First-principles data

Q: What does r2SCAN+rVV10 give for the etch step (*Ge)2(*GeH)GeH + HCl(g) → (*Ge)2(*GeH)GeCl + H2(g) (HCl replacing H) on Ge(100)-(2×1):H with one H per dimer atom (1.28 nm² supercell)?
A: The final-state length of the newly formed Ge–Cl bond is 2.19 Å.

Q: What does r2SCAN+rVV10 give for the etch step (*Ge)SiCl3 → *GeCl + SiCl2(g) (SiCl2 leaving; once the site has reacted with 2 HCl) on (2×1) Si₀.₅Ge₀.₅(100) with one chlorine atom chemisorbed on each atom of the surface dimers (at the Si initially coordinated to three Cl (2.03, 2.03, 2.04 Å) and one Ge (2.43 Å), cleavage of its 2.03 and 2.43 Å bonds, 1.22 nm² surface cell) (remark: includes the strain of a crowded layer; may include the relief of strain in an etched pit; one random arrangement of the alloy)?
A: The final-state length of the newly formed Ge–Cl bond is 2.20 Å.